DFT results

Cu10 In1 Sn1 [C2/m, No. 12] by HSE12s → calculated band gap 0.0 eV
S4 Se2 Sn2 Zr1 [P3m1, No. 156], -1.5% uniaxial deformation along [11-20] by r2SCAN+D3(BJ) → calculated band gap 0.8 eV
Al2 Pt1 Rh1 [Cmmm, No. 65] by HSE06 → calculated band gap 0.0 eV
ordered Mg0.75Cd0.25S [Cmmm, No. 65] by HSE06 → calculated band gap 2.6 eV